LAK on r2SCAN geometries predicts that an O atom (bonded to 4 In; 3.49 Å from the defect) at interstitial H (charge +1; as a hydroxyl; nearest metals In at 2.6 Å, In at 2.6 Å, In at 2.7 Å, Ga at 2.8 Å and Ga at 2.8 Å) in low-density non-crystalline InGaZnO4 (mass density 5.53 g/cm³) (remark: such values missed their lab check; a learned potential made the glass; includes a lasting rearrangement of the glass) has a ¹⁷O C_Q of 3.02 MHz.
r2SCAN predicts that an O atom (bonded to 2 In and 2 Zn; 2.80 Å from the defect) at an O vacancy (charge +2; the missing O was bonded to 2 In, 1 Ga and 1 Zn; nearest metals Ga at 2.0 Å, In at 2.1 Å, In at 2.5 Å, Zn at 2.6 Å and Zn at 3.2 Å) in amorphous In-Ga-Zn-O (In:Ga:Zn = 4:2:3) (remark: such values missed their lab check; a learned potential made the glass) has a ¹⁷O C_Q of 3.23 MHz and an EFG asymmetry parameter η of 0.52.
HSE06 on r2SCAN geometries predicts that an O atom (bonded to 1 Ga and 2 Zn at 1.79 to 2.00 Å) in amorphous In-Ga-Zn oxide (In:Ga:Zn = 1:3:6) (defect-free, quenched sample 2) (remark: such values missed their lab check; a learned potential made the glass) has a ¹⁷O C_Q of 5.13 MHz.
LAK on r2SCAN geometries gives an O atom (bonded to 3 In and 1 Zn; 3.75 Å from the defect) at an O vacancy (charge 0; the missing O was bonded to 3 In and 1 Ga; nearest metals In at 2.1 Å, In at 2.1 Å, Ga at 2.2 Å, In at 2.4 Å and In at 2.6 Å) in amorphous In-Ga-Zn-O (In:Ga:Zn = 3:1:1) (remark: such values missed their lab check; a learned potential made the glass; it may ionize in a larger cell) a ¹⁷O C_Q of 2.14 MHz.
HSE06 on r2SCAN geometries predicts that an O atom (bonded to 3 In; 3.11 Å from the defect) at an O vacancy holding two H (charge 0; as two H on metals; the missing O was bonded to 2 In and 1 Ga; nearest metals Ga at 1.9 Å, In at 2.1 Å, In at 2.2 Å, Ga at 3.6 Å and In at 3.7 Å) in non-crystalline In-Ga oxide of metal composition In:Ga = 1:1 (remark: such values missed their lab check; a learned potential made the glass) has a ¹⁷O C_Q of 6.21 MHz.